Calculations on a two-dimensional structure of CrCu<sub>2</sub>S<sub>4</sub> with r2SCAN+rVV10 yield an electron affinity of 5.11 eV.